{"compound": "Ir(111)-(2×2) with 0.25 ML of O in fcc sites", "system": "surface Ir atom (bonded to H and 9 Ir, and to Al of the adsorbate; 1.1 Å below the adsorbate-free surface's top heavy atom) beside reacted AlHMe2 (split into CH3Al (on Ir and O), H (on Ir) and CH3 (on O)), coverage 0.98 per nm²", "method": "r²SCAN ΔSCF on r²SCAN+rVV10 geometries", "remark": "its lab check passed, but had no case like this; other products may be lower", "Ir 4f7/2 core-level binding energy (CLBE, Fermi-level reference, aligned to one measured peak) [eV]": 60.57, "Ir 4f7/2 CLS relative to the substrate component [eV]": -0.24, "Ir 4f7/2 core-level shift excluding final-state screening, relative to the same line of the substrate [eV]": -0.49, "ΔBE_final(Ir 4f7/2) vs. substrate peak [eV]": 0.25}